First-principles data

- Zn2MnTe3 (space group Cmc21): r²SCAN volume 30 Å³/atom